Calculated properties

formula	space group	functional	remark	highest optical phonon frequency at Γ [1/cm]
Cl2 Cr1 O2 Sr2	I4/mmm, tetragonal	PBEsol	not the ground state; without LO-TO splitting	527
Mg2Cd3Se5	I-4m2	PET-OMAD-S (machine-learned potential)	without LO-TO splitting	307